PBE predicts that Na (space group Im-3m) has an incompressibility of 8 GPa. Experiment gives Na (Im-3m) a bulk modulus of 6.4 GPa (298 K, isothermal).
rVV10 predicts that In3GaSe3S (space group P3m1) has an E$_{f}$ of -0.51 eV per atom.
PBEsol gives BaO$_{9}$Sr$_{2}$Ti$_{3}$ (space group P4/mmm) (uniaxial [110] strain of +3%) an a-axis lattice constant of 3.969 Å, a lattice parameter c of 11.68 Å, a ρ of 5.419 g/cc, a ⟨d$_{NN}$⟩ of 2.118 Å, a distance from barium to the closest atom in its first coordination shell of 2.756 Å and a d$_{max}$ from Ba to its first coordination shell of 2.856 Å.
PBE predicts that ordered Hf$_{0.75}$Zr$_{0.25}$O$_{2}$ (space group P$\bar{1}$) has a CBM effective mass of 0.92 m_0.